DFT results

Crystal & Space group & Method & Remark & Result \\
\hline
Zr4AlC2 & Cmcm & DFT-r2SCAN & - & calculated density 5.89 g cm⁻³; E_hull (compound itself excluded from the hull) 62 meV atom⁻¹; atomization energy per atom 6.67 eV/atom; DOS at EF 0.45 per eV per atom \\
TaRuSb & F-43m & MPB, on r2SCAN with the gap of HSE06 & the shortest wavelength that was tried & short-wavelength limit of anomalous group-velocity dispersion in a waveguide 1057 nm \\
CaCdF4 & I4_1/amd & DFT-HSE06 & - & calculated bandgap 6.63 eV \\
Bi2Ga2Al2O9 & Pbam & r2SCAN+U & - & κL along a at 300 K (BTE, r2SCAN+U) 5.45 W m⁻¹ K⁻¹; κ_lat,b (300 K, BTE, r²SCAN+U) 6.31 W m⁻¹ K⁻¹; c-axis lattice thermal conductivity at 300 K from the Boltzmann transport equation with r2SCAN+U 7.78 W m⁻¹ K⁻¹; maximum directional κL at 300 K from the r2SCAN+U phonon Boltzmann transport equation 7.78 W m⁻¹ K⁻¹; MFP above which phonons contribute half of κL at 300 K from the Boltzmann transport equation with r²SCAN+U 81.1 nm; directionally averaged isotopically pure lattice thermal conductivity κ_lat at 300 K from the Boltzmann transport equation with r²SCAN+U 6.56 W m⁻¹ K⁻¹ \\